Computed values

formula & system & method & remark & result \\
\hline
clean tantalum (110) surface & ordered monolayer of the thiol C6HF5S (R-SH → RS* + ½ H2, R = pentafluorophenyl), 4.35 molecules per nm², 2 per cell & rev-vdW-DF2 & not checked against measurements & SAM formation energy per molecule vs the unfunctionalized surface and gas-phase precursor (negative if exothermic) -2.93 eV; area-normalised energy of reaction between the uncoated substrate and the vapour (negative when exothermic) -12.7 eV/nm²; work function of the unfunctionalized surface 4.99 eV \\
clean aluminum (111) surface & ordered monolayer of the sulfonic acid C6H6O3S (R-SO3H → RSO3* + ½ H2, R = phenyl), 4.15 molecules per nm², 2 per cell & BEEF-vdW on rev-vdW-DF2 geometries & not checked against measurements; a thicker slab binds a little more weakly & SAM formation energy per molecule vs the unfunctionalized surface and gas-phase precursor (negative if exothermic) -1.97 eV \\